Simulation summary

r²SCAN run on Cu2IrO4 (space group P-1) finished: formation energy from the elements = -0.8 eV/atom
r²SCAN run on Ca-Ni-Ag compound Ca2NiAg (space group Pnma) finished: theoretical band gap = 0.0 eV